We ran AM05 on HfZr2Co3Zn3In3 (#44) (remark: doubtful: it includes the strain energy of another functional's geometry) and found that its formation energy is -0.23 eV per atom.